At the HSE06 level, W on Zn's site with added H near the interface of amorphous HfO2 on amorphous InGaZn4O7 (0.3 Å into the amorphous HfO2 from interface 1) (remark: one site in one model; one charge is only metastable; the glass itself may hold the carrier; the passivant doesn't stay bonded at the defect; includes a wider rearrangement of the stack; this method missed its lab check) shows a +5/+4 trap level above the valence band edge of amorphous InGaZn4O7 of 2.80 eV.
At the TASK level, nitrogen on the oxygen site near the interface of a-Al2O3 on a-InGaZn4O7 (0.3 Å into the amorphous Al2O3 from interface 1) (remark: one site in one model; one charge is only metastable; the glass itself may hold the carrier; includes a wider rearrangement of the stack; an unsure charge correction; the same calculation in HSE06 missed its lab check) shows a +5/+4 trap level above the valence band edge of amorphous InGaZn4O7 of -0.04 eV.